formula	case	method	remark	s-projected atomic spin population (PAW sphere) [electrons]	l = 1 projected spin population in the atom's PAW augmentation sphere [electrons]
amorphous GaZnO_x (Ga/Zn = 5/1)	O atom (neighbours Ga at 1.84 Å (which has 4 O), Ga at 1.86 Å (3 O), Zn at 1.94 Å (4 O); 3.36 Å from the defect) at an O vacancy holding one H (charge 0; as H on metal; the missing O was bonded to 3 Ga; nearest metals Ga at 1.7 Å, Ga at 2.2 Å, Ga at 2.3 Å, Zn at 3.2 Å and Ga at 3.5 Å)	r²SCAN	a learned potential made the glass; this form is never the stable one in HSE06	0.008	0.050